DFT results

monoclinic SnAl2GaSe6 (C2/c) by r²SCAN+rVV10 => formation energy -0.69 eV per atom
orthorhombic PaCoRbS3 (Cmcm) by r²SCAN => formation energy -1.50 eV per atom
MgPt2Ag (P4/mmm) by r²SCAN => formation energy -0.49 eV per atom
monoclinic CrCsP2O2Se4S (C2) by r²SCAN+rVV10 => formation energy -0.76 eV per atom
tetragonal AgIrCa2N (P4/mmm) by r²SCAN => formation energy -0.64 eV per atom
Hf2TiSi2 (P4/mbm) by r²SCAN => formation energy -0.84 eV per atom
tetragonal Sn3La5O (I4/mcm) by r²SCAN => formation energy -1.43 eV per atom
cubic InAgCs2At6 (Fm-3m) by r²SCAN+rVV10 => formation energy -0.84 eV per atom
monoclinic Au4Ba3Sb4 (C2/m) by r²SCAN+rVV10 => formation energy -0.84 eV per atom
rhombohedral GaInPd2Sc4 (R-3m) by r²SCAN => formation energy -0.73 eV per atom
tetragonal Al2IrRh (P4/mmm) by r²SCAN => formation energy -1.10 eV per atom
monoclinic Cu2Ca3Ge4 (C2/m) by r²SCAN => formation energy -0.57 eV per atom
monoclinic TbO2H2Br (P21/m) by r²SCAN+rVV10 => formation energy -2.25 eV per atom
Ca2Ni4ZnP3 (P-4m2) by r²SCAN => formation energy -0.79 eV per atom
triclinic ZrMn5Y4O15 (P1) by r²SCAN+U => formation energy -3.04 eV per atom
monoclinic CrCuCaS3 (P21/m) by r²SCAN => formation energy -1.28 eV per atom
monoclinic Pt8RuFe2 (C2/m) by r²SCAN => formation energy -0.16 eV per atom
orthorhombic URb2F8 (Imm2) by r²SCAN => formation energy -3.41 eV per atom
orthorhombic ZnPt6Ni5 (Cmmm) by r²SCAN => formation energy -0.21 eV per atom
cubic BiAu2Y (Fm-3m) by r²SCAN => formation energy -0.59 eV per atom
tetragonal NiCs2F5 (P4/mmm) by r²SCAN+U => formation energy -2.57 eV per atom
orthorhombic Ru4Mn3V (Pmmm) by r²SCAN => formation energy -0.21 eV per atom
krautite (MnHAsO4·H2O) by r²SCAN+U+rVV10 => formation energy -1.45 eV per atom
monoclinic ZnMgCa (P21/c) by r²SCAN => formation energy -0.20 eV per atom
rhombohedral In2ScKCl6 (R-3) by r²SCAN+rVV10 => formation energy -1.87 eV per atom
monoclinic Ga2Ni3Ca2 (C2/m) by r²SCAN => formation energy -0.34 eV per atom
Pt6AgZn10 (P-31m) by r²SCAN => formation energy -0.43 eV per atom
monoclinic C8H6Cu2I2N2 (P21/c) by r²SCAN+rVV10 => formation energy -0.03 eV per atom
CuMgO2 (Cmmm) by r²SCAN => formation energy -1.74 eV per atom
monoclinic Ra5SiI5 (C2/m) by r²SCAN+rVV10 => formation energy -1.47 eV per atom
monoclinic PuMn2Sr3O9 (C2/m) by r²SCAN+U => formation energy -2.82 eV per atom
MnFeRuGe (F-43m) by r²SCAN => formation energy -0.14 eV per atom